Calculated properties

MGGAC run on Ba4SeS2Te (space group Pmmm) finished: hole effective mass m_h* harmonically averaged over directions = 0.595 mₑ
DFT-LDA run on MgCd4S2Se3 (space group R3m) finished: hole effective mass m_h* harmonically averaged over directions = 0.219 mₑ
DFT (PBEsol) run on PbSi5C6 (space group Pmm2) finished: hole effective mass m_h* harmonically averaged over directions = 0.696 mₑ, G_H = 154.1 GPa, Hill Young's modulus E_H = 366.6 GPa, VRH Poisson's ratio = 0.190, polycrystalline longitudinal sound velocity = 8.873 km/s
DFT (r2SCAN) run on Mg2CdZnS4 (space group I-42m) finished: hole effective mass m_h* harmonically averaged over directions = 0.546 mₑ